According to SevenNet-0 (machine-learned potential), Ru2CoAl3 (Cmmm) has a K<sub>0</sub> of 170 GPa.
According to DFT (PBEsol), Ni<sub>3</sub>Sn (I4/mmm) has a K<sub>0</sub> of 190 GPa.
According to MACE-MPA-0+D3(BJ) (machine-learned potential), Ti<sub>2</sub>SiGeO<sub>8</sub> (I-4m2) has a K<sub>0</sub> of 214 GPa.
At the DFT (r2SCAN) level, Ag7In (Fm-3m) shows a K<sub>0</sub> of 99 GPa.